the monoclinic FeCo4 (100) surface (C2/m) (film thickness 3.6 Å) was studied in PET-OMat-S (machine-learned potential), where its γ_surf equals 2.50 J m-2.
A (111)-oriented surface of cubic plumbous fluoride (PbF2) (Fm-3m) (film thickness 3.5 Å) was studied in DFT-LDA (remark: doubtful: it includes the strain energy of another functional's geometry), where its γ_surf equals 0.49 J m-2.
the trigonal TiWC (11-20) surface (P3m1) (film thickness 6.0 Å) was studied in DFT (PBE) (remark: doubtful: it includes the strain energy of another functional's geometry), where its γ_surf equals 3.36 J m-2.
Within DFT (PBE), the ilmenite-type magnesium metastannate (0001) surface (R-3) (film thickness 9.3 Å) (remark: doubtful: it includes the strain energy of another functional's geometry) is found to have a γ_surf of 0.99 J m-2.
The (001) surface of MgZr2O5 (Cmcm) (15.6 Å film) was studied in SevenNet-0+D3(BJ) (machine-learned potential), where its γ_surf equals 1.67 J m-2.
The (11-20) surface of HfTaN2 (P-6m2) (6.0 Å film) was studied in DFT (PBEsol), where its γ_surf equals 2.68 J m-2.
Within MACE-MPA-0 (machine-learned potential), the orthorhombic TaNbCS (010) surface (Imm2) (film thickness 7.9 Å) is found to have a γ_surf of 1.57 J m-2.
Within DFT (PBEsol), the (001) surface of LuN (Fm-3m) (11.7 Å film) is found to have a γ_surf of 1.32 J m-2.
Within DFT (PBEsol), the α-strontium disilicide (001) surface (film thickness 6.5 Å) is found to have a γ_surf of 0.95 J m-2.
Within DFT (PBEsol), a (11-20)-oriented surface of rhombohedral yttrium monoaluminate (YAlO3) (R-3c) (film thickness 7.9 Å) is found to have a γ_surf of 1.44 J m-2.
A (10-10)-oriented surface of hexagonal lutetium monosulfide (LuS) (P6_3/mmc) (film thickness 18.8 Å) was studied in vdW-DF2 (remark: doubtful: it includes the strain energy of another functional's geometry), where its γ_surf equals 0.84 J m-2.
the epsilon-dititanium nitride (100) surface (P4_2/mnm) (film thickness 9.9 Å) was studied in SevenNet-l3i5 (machine-learned potential), where its γ_surf equals 1.88 J m-2.
Within r2SCAN meta-GGA, the β-tritin tetranitride (0001) surface (film thickness 8.6 Å) is found to have a γ_surf of 1.84 J m-2.
The (10-11) surface of Al (R-3m) (5.8 Å film) was studied in WC (remark: doubtful: it includes the strain energy of another functional's geometry), where its γ_surf equals 0.75 J m-2. In the lab, Al (Fm-3m) shows a mean surface energy of 0.98 J/m².
Within DFT (PBEsol), the CuPt-ordered GaAs0.5Sb0.5 (11-20) surface (R3m) (film thickness 8.3 Å) is found to have a γ_surf of 0.55 J m-2.
the tetragonal TiCoCuAl (110) surface (P4mm) (film thickness 6.0 Å) was studied in DFT (PBE) (remark: doubtful: it includes the strain energy of another functional's geometry), where its γ_surf equals 1.59 J m-2.